Formula & Symmetry & System & Method & Work function Φ [eV] \\
\hline
Sc5Ge2Te2 & Cmce & (110) surface, ending in Sc over Sc and Ge & r²SCAN & 2.99 \\